We ran PBEsol on In2NP in R3m and found that its average DOS within approximately ±0.4 eV of the Fermi level is 0.109 states/eV per atom.